Neutral P_Nb (site 2 of 5) in ordered Ta0.375Nb0.625P (Cm) (32 atoms per supercell) was studied in r2SCAN meta-GGA, where its density of states within about 0.4 eV of the Fermi energy equals 0.323 states/eV per atom.
Pb_W in WAl12 (Im-3) (site fraction 1/4) was studied in r2SCAN+SOC, where its density of states within about 0.4 eV of the Fermi energy equals 0.293 states/eV per atom.
Within DFT (PBEsol), the Zr2CrZn(110) surface (P4/mmm) (slab thickness = 11.5 Å) is found to have an E_surf of 1.88 J/m².
Neutral Fe_Al (14-fold site) in Fe5Al4Si (P4/mmm) (40 atoms per supercell) was studied in DFT (PBEsol) (remark: doubtful), where its density of states within about 0.4 eV of the Fermi energy equals 1.007 states/eV per atom, its spin polarisation of the electronic states near the Fermi level equals -33.46 %, its total spin magnetic moment of the cell equals 9.932 μB and its maximum local spin moment equals 2.025 μB.
CsRb2Ag3BiSb (R3m) was studied in PBEsol+D3(BJ) (remark: doubtful: it includes the strain energy of another functional's geometry), where its formation enthalpy equals -0.20 eV per atom.
The (110) surface of MnAu2Ga (Fm-3m) (6.7 Å film) was studied in WC, where its magnetization M equals 1.06 μB/atom.
Within DFT (PBEsol), CaIn2Zn4 (I4/mmm) is found to have a cell volume per atom of 20.0 Å³/atom.
A (100) film of PdAuAg (about 9 Å thick, orientation given in the ordered crystal's axes, with copper in place of the outermost silver) was studied in DFT (PBEsol), where its WF equals 5.12 eV.
Within SOGGA, the Ti6WIr5(010) surface (Cmmm) (slab thickness = 19.3 Å) (remark: doubtful: it includes the strain energy of another functional's geometry) is found to have an E_surf of 2.39 J/m².
Mn_Ti in titanium(IV) sulfide (TiS2) (I41/amd) (site fraction 1/8) was studied in r2SCAN meta-GGA, where its ΔE_sub equals 2.34 eV.
the Mn3B2(101) surface (P4/mbm) (slab thickness = 3.8 Å) was studied in HSE06 hybrid DFT (remark: doubtful: it includes the strain energy of another functional's geometry), where its E_surf equals 2.31 J/m².
Neutral V_Al in YSc2AlN4 (R-3m) (32 atoms per supercell) was studied in DFT-LDA (remark: doubtful: the moment doesn't fit the electron count, so bands are partly filled on this k-mesh), where its calculated largest Eg near the Fermi energy equals 0.204 eV and its calculated ε(lowest unoccupied) − ε(highest occupied) equals 0.000 eV.
Neutral V_Al in Al2B5N7 (Cm) (70-atom simulation cell, with respect to the elemental phases) was studied in HSE06 hybrid DFT (remark: doubtful: it includes the strain energy of another functional's geometry), where its energy of formation equals 8.67 eV.
Sn_As (next to 1 Cs, 3 K and 7 Rb) in ordered Cs0.5Rb1.5KAs (P3m1) (site fraction 1/8) was studied in rSCAN (remark: doubtful: it includes the strain energy of another functional's geometry), where its ΔE_sub equals 1.63 eV.
Ge_In (next to 6 Pd) in Y2PtPd3In2 (P3m1) (site fraction 1/8) was studied in PET-MAD-S 1.6 (machine-learned potential), where its ΔE_sub equals 0.02 eV.
LaCuIn3 (I4mm) was studied in PET-OMAD-S (machine-learned potential) (remark: without LO-TO splitting), where its ω_max(Γ) equals 218 cm^-1.